| crystal | symmetry | functional | formation energy [eV/atom] |
|---|---|---|---|
| NaClF | I4/mmm | HSE06 | -1.81 |